Simulation summary

cyclo[C(CHCHO)CHCHCHCH]* → cyclo[C(CHCO)CHCHCHCH]* + H* on Rh(100) by harmonic transition-state theory on RPBE//rev-vdW-DF2 -> decadic logarithm of the forward rate coefficient in s⁻¹ at 200 °C 7.9, decadic logarithm of the forward rate coefficient in s⁻¹ at 300 °C 8.9, decadic logarithm of the forward rate coefficient in s⁻¹ at 400 °C 9.5, log10(k_rev/s⁻¹) at 300 °C, per site at unit coverages 8.0, log10 of the reactive sticking probability at 300 °C 0.0